Computed values

Rh2ZnSn4 (R-3m), neutral Sn interstitial, 28-atom cell | DFT (PBEsol) | density of states within about 0.4 eV of the Fermi level: 0.392 states/eV per atom
SrCu2O4 (I41/a, No. 88) | hybrid DFT (HSE06) | lattice constant a: 5.968 Å | lattice constant c: 9.406 Å